DFT results

orthorhombic VRb₂As₂ (Ibam, no. 72), Ta_V defect, 1 in every 6 substituted | r2SCAN meta-GGA | lattice constant a 7.528 Å | lattice constant b 13.94 Å | lattice constant c 6.330 Å | mean distance from the doped site to its 4 nearest neighbours 2.480 Å | change in volume per atom 1.134 %
trigonal Al₂VTi₃N₂ (P3m1, no. 156), (112̄0) facet, 7.3 Å thick film | r2SCAN+D3(BJ) | work function 3.4 eV
rhombohedral AlLaB₂O₆ (R3̄, no. 148) | DFT (PBEsol) | mean electronic relative permittivity 3.516 | long-wavelength refractive index (mean over directions) 1.875
TaMoReS6, neutral Mo-on-S antisite (next to 1 Re and 2 Ta) in a sheet, 27-atom cell, from the pure elements | DFT-LDA (remark: doubtful: it includes the strain energy of another functional's geometry) | defect formation energy 6.3 eV
orthorhombic ordered Zn₀.₆Hg₀.₄Se₀.₄Te₀.₆ (Imm2, no. 44) | r2SCAN meta-GGA | mean electron mass 0.06 m_e
orthorhombic Ni₄Zr₃Ge₄ (Immm, no. 71) | r2SCAN meta-GGA | lattice constant a 3.916 Å | lattice constant b 6.500 Å | lattice constant c 12.94 Å | density 8.056 g/cm³ | mean distance to the nearest neighbour 2.501 Å | mean distance from Ge to its 6 nearest neighbours 2.515 Å
InAl7N8 (Pm), As substituting for N (site 5 of 8), 1 in 16 | RS-DDH | computed widest gap near the Fermi level 3.169 eV | computed gap between filled and empty levels 3.169 eV
hexagonal Cr₆TiP₄ (P6̄m2, no. 187) | MS0 | density of states within about 0.4 eV of the Fermi level 0.849 states/eV per atom
monoclinic Ca₃Sr₂Ba₄ (C2/m, no. 12), (010) facet, 7.0 Å thick film | HISS | work function 2.5 eV
hexagonal GaPt₂Mg₄Si (P6̄m2, no. 187), Va_Pt (q = 0) defect (next to 3 Ga), 32 atoms per supercell | r2SCAN meta-GGA | mean outward shift of the defect site's first shell of neighbours -0.082 Å | largest shift of a host atom 0.082 Å
orthorhombic ordered Sc₂Hf₀.₅Ti₀.₅O₅ (Amm2, no. 38) | SevenNet-l3i5+D3(BJ) (machine-learned potential) | shear modulus (Hill average) 59.01 GPa | Young's modulus (Hill average) 158.3 GPa | highest zone-centre vibration of the computed cell 741.3 cm⁻¹ | energy of mixing from Sc2TiO5 and Sc2HfO5 in the Cmcm structure 1.720 meV/atom | Poisson's ratio (Hill average) 0.341 | longitudinal speed of sound in a polycrystal 7.372 km/s
rhombohedral NbHf₅N₆ (R32, no. 155), Ti_Hf defect (site 2 of 2), 1 in every 20 substituted | DFT (PBEsol) | substitution energy 0.3 eV